DFT results

We ran HSE06 (relaxed in HSE06) on O interstitial in amorphous In-Ga-Zn-O (In:Ga:Zn = 2:1:1) (site hosting a peroxo group at defect charge 0, one O having Ga and In neighbors at 2.01 and 2.18 Å respectively, its partner three In at 2.20, 2.21 and 2.60 Å) (remark: a learned potential made the glass; not checked against measurements, and a related check on crystals missed; the RPA puts such levels lower in energy; one site in one model) and found that its transition level below conduction band (0/-2) is 0.64 eV.
We ran DD-PBE0 on HSE06 geometries on a vacancy of Ga in zinc-blende GaAs in F-43m (charge 0, spin 3/2, about C3v symmetry, nucleus: As with 3 Ga at 2.45 to 2.46 Å, 3.85 Å from the atom with the most spin, mean of 3 alike) (remark: the isotropic part lacks core polarization) and found that its isotropic ⁷⁵As hyperfine coupling a is 108 MHz and its axial ⁷⁵As hyperfine coupling b (A∥ = a + 2b) is 36.0 MHz.
We ran DD-PBE0 on HSE06 geometries on Co on Ga's site in beta-Ga2O3 in C2/m (charge +1, spin 1/2, on the Ga site with 6 O at a mean 2.00 Å, about Cs symmetry, nucleus: Ga with 6 O at 1.92 to 2.13 Å, 3.09 Å from the atom with the most spin, mean of 2 alike) (remark: the isotropic part lacks core polarization) and found that its isotropic ⁶⁹Ga hyperfine coupling a is 10.1 MHz and its axial ⁶⁹Ga hyperfine coupling b (A∥ = a + 2b) is 1.06 MHz.
We ran LC-ωPBE-D3(BJ)/SMD//B3LYP-D4 on the Si–N bond-breaking reaction of Si(NH₂)₂(OH)-NHSiH₃ (a cluster representing silicon nitride) with HF and HCl in water (3 additional explicit water molecules, 1 M preassociated etchant, associative pathway) (remark: this method missed its lab check) and found that its Gibbs energy of the reactant complex relative to the separated reactants (25 °C) is -29.4 kJ/mol, its Gibbs energy of the first transition state relative to the separated reactants (Si-F forms, 25 °C) is -15.1 kJ/mol, its Gibbs energy of the first intermediate relative to the separated reactants (adduct, 25 °C) is -109.5 kJ/mol, its Gibbs energy of the second intermediate relative to the separated reactants (adduct, 25 °C) is -93.3 kJ/mol, its Gibbs energy of the third intermediate relative to the separated reactants (adduct, 25 °C) is -76.3 kJ/mol and its Gibbs energy of the fourth transition state relative to the separated reactants (2 H transfers, 25 °C) is -69.5 kJ/mol.
We ran LAK on r²SCAN geometries on a Zn atom (neighbours O at 1.87, 1.89 and 2.09 Å; nearest metal Ga at 2.97 Å; 2.06 Å from the defect) at an O vacancy (charge +1; the missing O was bonded to 1 In, 1 Ga and 2 Zn; nearest metals Ga at 1.7 Å, Zn at 2.1 Å, Zn at 2.2 Å, In at 2.4 Å and Zn at 3.5 Å) in amorphous In-Ga-Zn-O (In:Ga:Zn = 4:2:3) (remark: not checked against measurements; a learned potential made the glass; the isotropic part lacks core polarization; this form is never the stable one in HSE06) and found that its isotropic ⁶⁷Zn hyperfine coupling is 7.6 MHz, its principal ⁶⁷Zn hyperfine value (smallest in size) is -0.2 MHz, its principal ⁶⁷Zn hyperfine value (middle in size) is 6.3 MHz and its principal ⁶⁷Zn hyperfine value (largest in size) is 16.6 MHz.
When Ni₃Mg₂Si in R3̄m ((112̄0) surface orientation, [11̄01̄] transport direction, no grain boundaries, purely diffuse surface scattering) is calculated with r²SCAN + a Boltzmann size-effect model (remark: not checked against measurements; its bulk resistivity comes from a calculation that missed its lab check), the thin-film resistivity at 295 K (5 nm thick) is 21.0 μΩ cm, the thin-film resistivity at 295 K (10 nm thick) is 17.3 μΩ cm and the thin-film resistivity at 295 K (20 nm thick) is 15.1 μΩ cm.
We ran optB86b-vdW on r²SCAN geometries on Ta on Al's site in Al3Sc in Pm-3m (rich limits set by the pure elements or spontaneous vacancies, ignoring other compounds) (remark: not checked against measurements) and found that its solution energy (Al-rich, Ta from bulk Ta) is 1.26 eV and its solution energy (Sc-rich, Ta from bulk Ta) is 0.62 eV.
We ran r²SCAN on HSE06 geometries on V_N-V_Ga in wurtzite GaN (charge +1, spin 1/2, about C1 symmetry, nucleus: N with 3 Ga at 1.92 to 1.93 Å, with the most spin) and found that its quadrupole coupling eQVzz/h of ¹⁴N is 3.60 MHz and its net spin on the atom (in its Voronoi cell) is 0.778 electrons.
We ran r²SCAN+rVV10//rev-vdW-DF2 on the reaction SiI4* → SiI3* + I* on Co/Si-terminated CoSi(100) (remark: the same calculation in rev-vdW-DF2 missed its lab check; an adsorbate has partly split; the slab's lower magnetic state isn't used; further bonds break past the saddle) and found that its activation barrier from the adsorbed reactant is 0.03 eV.
When the reaction Ir(EtCp)(cod)* → Ir(cyclo[CCH2CH2CHCHCH2CH2CH])(EtCp)* + H* on Ir(111) precovered with 0.6 (EtCp) per nm² (1.61 nm² cell, cod: 1,5-cyclooctadiene) is calculated with harmonic transition-state theory on r²SCAN+rVV10//rev-vdW-DF2 (remark: the same calculation in rev-vdW-DF2 missed its lab check on clean surfaces' barriers; may be too fast, as any rise to the separated fragments isn't counted), the log10 of the forward rate constant in s⁻¹ (200 °C) is 9.0, the log10 of the forward rate constant in s⁻¹ (300 °C) is 9.7 and the log10 of the forward rate constant in s⁻¹ (400 °C) is 10.1.
We ran DD-r²SCAN on B on Si's site next to F on C's site in 4H-SiC in P63mc (in its lowest form at each charge) (remark: not checked against measurements) and found that its lowest principal value of the elastic dipole (positive if it expands the crystal) (charge +2, Fermi level at the valence band top) is -11.0 eV, its middle principal value of the elastic dipole (positive if it expands the crystal) (charge +2, Fermi level at the valence band top) is -6.3 eV and its highest principal value of the elastic dipole (positive if it expands the crystal) (charge +2, Fermi level at the valence band top) is 6.3 eV.
We ran HISS on Fᵢ-V_Si in zincblende SiGe (chemically ordered alloy, total spin moment of 0 μ_B in the +1 charge state and 1 μ_B in the 0 charge state) (remark: the same atoms are lower as another defect; such values missed their lab check) and found that its relaxation energy (charge +1, from the geometry of charge 0) is 0.10 eV and its relaxation energy (charge 0, from the geometry of charge +1) is 0.27 eV.